Calculated properties

Calculations on the initial uptake of tetrakis(dimethylamido)hafnium after the inhibitor acetylacetone (enol) (100 Pa; a full layer wherever it stays) on TiN(111) bearing a full monolayer of O on the next N sites, one third of them capped with H, vs. amorphous HfO2 at 6.7 OH/nm² (precursor pressure of 10 Pa) with transition-state theory on rev-vdW-DF2//r2SCAN+rVV10 (no better than guessing on published processes) (remark: this method missed its lab check on sticking probabilities; first steps on ideal surfaces, not a film's selectivity; one patch of a glass that a learned potential made; the limits are for a further step that takes 1 s or no time; this approach missed its lab check on selectivity; uptake on HfO2 may be too low; uptake on oxidised TiN is rough) yield a lower limit of log10(uptake rate on oxidized TiN / uptake rate on HfO2) at 150 °C of 17.6, a lower limit of log10(uptake rate on oxidized TiN / uptake rate on HfO2) at 250 °C of 16.2, an upper limit of log10 of the uptake rate on oxidised TiN over that on HfO2 at 150 °C of 23.8 and an upper limit of log10 of the uptake rate on oxidised TiN over that on HfO2 at 250 °C of 24.0.